At the HSE06@PBE level, a tetragonal InGa2P3(100) slab (space group #119) (5.9 Å film) shows an ionization potential (IP) of 5.61 eV. At the HSE06@PBE level, tetragonal Zn2GeO4 (zinc orthogermanate) (space group #122) shows a computed widest DOS gap near the Fermi level EF of 3.853 eV and a computed electronic gap between occupied and empty levels of 3.853 eV. In the lab, Zn2GeO4 (willemite, R-3) shows a band gap of 4.6 eV. At the PBE+D3(BJ) level, a beta-trigermanium tetranitride(0001) slab (7.8 Å film) shows an electron affinity χ of 5.35 eV. According to DFT-PBEsol, the (110) surface plane of cubic CaSO4 (anhydrous calcium sulfate) (space group #216) (6.0 Å film) has an electron affinity χ of 1.95 eV. According to HSE06@PBE, the (100) surface of MgSiO3 (space group C2/m) (10.3 Å film) has an electron affinity χ of 2.88 eV. According to revTPSS, a (110) film of ZnSe (about 8 Å thick, with Te for the outermost Se) has an electron affinity χ of 3.16 eV. According to SevenNet-0 (machine-learned potential), tetragonal LaSi2NbO8 (space group #119) has a volume of 12.2 Å³ per atom. According to MS2, a sheet of Bi2Te2Se (space group R-3m) (1 layer) has an electron affinity χ of 4.48 eV. At the DFT-PBE level, a Zn substitutional on Ga (ZnGa) (site 2 of 2) in trigonal YGa2N3 (space group #156) (1 in 8) shows a computed widest DOS gap near the Fermi level EF of 1.020 eV and a computed electronic gap between occupied and empty levels of 0.000 eV. At the DFT-r2SCAN level, BaSrCa2Ti4O12 (space group I4/mmm) shows a volume of 11.9 Å³ per atom. At the DFT-PBEsol level, the (110) surface of PtNiSi (space group F-43m) (3.9 Å film) shows an electronic density of states near the Fermi level (within about 0.2 eV) of 0.549 states/eV per atom. At the revTPSS level, MoReS2Te2 (space group Imm2) shows an electronic density of states near the Fermi level (within about 0.4 eV) of 0.394 states/eV per atom. At the DFT-PBEsol level, an In substitutional on Zn (InZn) (site 2 of 5) in trigonal MgZn5O6 (space group #156) (1 in 15) shows a cell parameter a of 3.271 Å, a lattice parameter c of 15.71 Å, an average of the 4 shortest interatomic distances from the doping site of 2.100 Å and a change in cell volume per atom of 2.291 %. At the DFT (LDA) level, monoclinic Ge4SSeTe2 (space group #11) shows a volume of 23.0 Å³ per atom. According to PBE+D3, trigonal ZnAl2 (space group #164) has a computed E_gap of 0.00 eV. At the DFT-r2SCAN level, hexagonal Ta2NbN3 (space group #190) shows an electronic density of states near the Fermi level (within about 0.4 eV) of 0.095 states/eV per atom. According to DFT-r2SCAN, orthorhombic AlIn2GaTe4 (space group #23) has an E_form of -0.22 eV/atom. At the SCAN level, monoclinic Al2B2PN3 (space group #6) (remark: doubtful) shows an electronic density of states near the Fermi level (within about 0.4 eV) of 0.136 states/eV per atom. According to DFT-PBE, a F substitutional on O (FO) (site 2 of 6) in orthorhombic Hf3ZrO8 (space group #25) (1 in 16) (remark: doubtful) has a net magnetic moment of the simulation cell (spin only) of 0.000 Bohr magnetons and a largest atomic spin magnetic moment of 0.000 Bohr magnetons. At the DFT-PBEsol level, a neutral Si-on-Sn antisite defect (SiSn) (site 2 of 3) in monoclinic Sn3GeSi2N8 (space group #6) (28-atom cell) shows a mean outward NN displacement Δr around the defect of -0.233 Å and a largest atomic shift in the host crystal of 0.290 Å. According to PBE+D3(BJ), a nanosheet of trigonal ZrSSe (space group #156) (1 layer) has an ionization potential (IP) of 5.76 eV. According to DFT-PBEsol, Mg6SeS5 (space group P31m) has a mass density of 2.309 g/cm³, an average distance from each atom to its closest neighbor of 2.455 Å, a cell parameter a of 7.028 Å, a lattice parameter c of 6.475 Å, an average bond length from Se to its 4 closest atoms of 2.559 Å and an average bond length from S to its 4 closest atoms of 2.449 Å. At the PBE+D3 level, a Sb substitutional on Ge (SbGe) (next to 1 Ge and 3 Si) in trigonal Ge3Si3C2 (space group #156) (1 in 12) shows an electronic density of states near the Fermi level (within about 0.4 eV) of 0.172 states/eV per atom. At the r2SCAN+D3(BJ)-ATM level, a neutral Al vacancy in In2GaAlSb4 (space group P1) (32-atom cell) (remark: doubtful: the moment doesn't fit the electron count, so bands are partly filled on this k-mesh) shows a net magnetic moment of the simulation cell (spin only) of 0.776 Bohr magnetons and a largest atomic spin magnetic moment of 0.149 Bohr magnetons.